Calculated properties

r²SCAN gives Zr10MoBi5 (I422) a mean imaginary dielectric constant ε₂ due to interband transitions at wavelengths of 800 to 2500 nm of 39.